[r2SCAN] HfTa₅C₆ [C2/m, #12]: reflectance at 450 nm = 27 %, reflectance at 550 nm = 49 %, reflectance at 633 nm = 66 %, reflectance at 650 nm = 67 %
[r2SCAN+rVV10] NaUBr6 [C2/c]: conduction-band mass along the layers = 25 m₀, density of states effective mass for electrons = 20 m₀, CB effective density of states at 300 K = 2.3e+21 per cm³, gap to the next-higher conduction band in the same spin channel = 0.01 eV, effective hole mass for density of states calculations = 27 m₀, 300 K effective density of valence-band states N_V = 3.5e+21 per cm³